## TiTaN2 in I41/amd, Fe on Ta's site, an ordered alloy
r2SCAN results
remark: not checked against measurements
solution energy (against bulk Fe and bulk Ta): 1.36 eV

## Te substituting for Cu at the Σ9 (221)[1-10] symmetric tilt grain boundary in fcc Cu, one Te atom per 0.39 nm² of boundary, pulled along its normal at 0 K with the lateral lattice held, 80-site bicrystal 5.1 Å across at its narrowest with boundaries 12 Å apart, strain counted from the clean bicrystal's length, tension positive
RPBE results
normal stress (at 13.5% strain): 6.4 GPa
normal stress (at 15% strain): 6.9 GPa
normal stress (at 18% strain): 7.2 GPa

## Ru in P63/mmc, hexagonal, cobalt as a solute on the (0001) face, unreconstructed, with the A step (close-packed, with a square microfacet), on the vicinal (01-19) surface with terraces 10.5 Å wide on average, between A and B steps in turn, one Co per 8.1 Å of step, with Co as an adatom on the terrace, in an hcp hollow
PBEsol results
magnetic moment of Co: 1.6 μB

## m-O2Zr, magnesium-for-zirconium substitution adjacent to a hydrogen interstitial defect (Mg_{Zr}–H_{i}), charge 0, spin 1/2, about C1 symmetry, nucleus: H with 1 O at 0.99 Å, 1 Mg at 2.12 Å and 1 Zr at 2.50 Å, part of the defect, 2.94 Å from the atom with the most spin
DD-PBE0 on HSE06 geometries results
remark: this charge is never the stable one
isotropic ¹H hyperfine coupling a: -0.56 MHz
axial ¹H hyperfine coupling b (A∥ = a + 2b): 2.37 MHz
net spin on the atom (in its Voronoi cell): 0.000 electrons

## Nb:MgZnO2 (Pmc2₁) at [Nb] = 6.6×10²⁰ cm⁻³, i.e. 3.12% of the Zn sites, ordered alloy, periodic array of neutral dopants, at the undoped r2SCAN lattice, no spin-orbit coupling
TASK on r2SCAN geometries results
remark: not checked against measurements
dopant scattering potential for electrons (rms matrix element times cell volume, between states 0.56 Å⁻¹ apart and 0.78 eV from the band edge): 87 eV Å³

## α-cristobalite SiO2(101) with 4.9 single silanols per nm², band of the bend of OH bonded to Si (mixed with the Si-O stretch of OH bonded to Si; motion of the slab's own bonds; 3 modes per cell) at the reacting site after the step O-H* + HfI4 → O-HfI3* + HI, 1.6 nm² cell
HSE06-D3(BJ) results
remark: not checked against measurements; the product may have lower forms; less sure, as it couples to atoms that were held
infrared intensity (per cell, field normal to the surface): 160 km/mol

## Gd-doped polar orthorhombic HfO2 (Pca2₁) with Gd on 6.25% of cation sites and charge-compensating vacancies on 1.56% of O sites, (111) film at -3% biaxial strain, one quasi-random Hf30Gd2O63 cell, uniform polarization reversal with the polar and spacer layers swapping roles
r2SCAN+rVV10 results
remark: 4f levels left out
volume per cation site (at the transition state): 32.93 Å³
computed band gap (at the transition state): 4.04 eV

## amorphous InGaZnO4, reaction Zn-O + H2 → Zn-H + H-O of one molecule with one Zn-O bond, at one 1.99 Å bond picked for a low product, with the attacked Zn bonded to 4 O, and the leaving O to 1 Ga, 1 Zn and 1 In at angles of 100° and 116° to the bond
r2SCAN+rVV10 results
remark: a learned potential made the glass; other bonds change too; includes a lasting rearrangement of the glass
zero-point correction to the energy of the molecule beside the bond before it reacts (relative to the free gas and the empty glass): 0.16 eV

## monoclinic HfO2(-111) hydroxylated with 2.3 nm⁻² terminal and 2.3 nm⁻² bridging OH, then with 4.6 nm⁻² of the OH exchanged for Cl, one impact of a neutral 25 eV Ar atom, incident along the normal, on a line that passes 0.71 Å from Cl 1.5 Å above the top and 0.86 Å from Hf 0.8 Å below the top, slab at 0 K, at the moment of the greatest force on the projectile
r2SCAN molecular dynamics results
remark: one trajectory, not a mean
force on the projectile: 27.0 eV/Å
distance from the projectile to the nearest Cl atom: 1.71 Å
depth of the projectile (below the host's highest atom, negative above it): -2.74 Å
kinetic energy of the projectile: 10.71 eV

## cubic AlSb, bromine-for-antimony substitution (BrSb)
r2SCAN+rVV10 with HSE06 band edges results
remark: spin-orbit coupling matters here, and is left out
transition level above valence band (+2/0): 0.93 eV
transition level below conduction band (+2/0): 0.83 eV

## gas-phase abstraction Ti(CH3)2Cp2 + O → Ti(CH2)(CH3)Cp2 + OH
transition-state theory with Eckart tunneling on ωB97M-V//ωB97X-D3(BJ) results
remark: not checked against measurements
log10 of the rate constant in cm³ molecule⁻¹ s⁻¹ (100 °C, high-pressure limit): -11.7
log10 of the rate constant in cm³ molecule⁻¹ s⁻¹ (200 °C, high-pressure limit): -11.8
log10 of the rate constant in cm³ molecule⁻¹ s⁻¹ (300 °C, high-pressure limit): -11.8
log10 of the rate constant in cm³ molecule⁻¹ s⁻¹ (400 °C, high-pressure limit): -11.8

## hexagonal GaN, zinc-for-gallium substitution adjacent to a gallium vacancy defect (ZnGa–VGa), net spin 1 μB at charge +1 and 0 μB at charge 0
HSE06 results
remark: the same atoms are lower as another defect; such values missed their lab check
relaxation energy (charge +1, from the geometry of charge 0): 0.54 eV
Huang Rhys factor (charge +1, from the geometry of charge 0): 13
effective phonon energy (charge +1, along the +1/0 configuration coordinate): 34 meV
relaxation energy (charge 0, from the geometry of charge +1): 0.68 eV
Huang Rhys factor (charge 0, from the geometry of charge +1): 16
effective phonon energy (charge 0, along the +1/0 configuration coordinate): 37 meV